Computed values

With r²SCAN+rVV10, we obtain for a shorted metal-ferroelectric-metal structure of Pca2_1 Hf0.5Zr0.5O2(001) with Ta-terminated TaN(111) as top and bottom electrodes (8 cation planes thick, ordered alloy, rock-salt TaN strained to fit the film, abrupt single-domain model, polarization counted from cubic fluorite, with 1 O removed for each outermost cation at its top interface, polarized away from the top interface, at the interface that the polarization points away from) (remark: not checked against measurements) an areal density of Zr(film)–Ta(electrode) contacts of 13.9 per nm², a minimum Zr(film)–Ta(electrode) interatomic distance d_min of 2.96 Å, an average contact length d_avg from zirconium in the film to tantalum in the electrode of 3.35 Å, an areal density of Hf(film)–Ta(electrode) contacts of 13.9 per nm², a minimum Hf(film)–Ta(electrode) interatomic distance d_min of 2.98 Å and an average contact length d_avg from hafnium in the film to tantalum in the electrode of 3.38 Å.